DFT results

| crystal | space group | theory | remark | energy of mixing from Ga2TeSe and Ga2TeS in the P-6m2 structure [meV/atom] |
|---|---|---|---|---|
| trigonal Ga4Te2SeS | P3m1, trigonal | PET-OMat-S+D3(BJ) (machine-learned potential) | doubtful: the cell and its end members may not have kept one structure | 2.097 |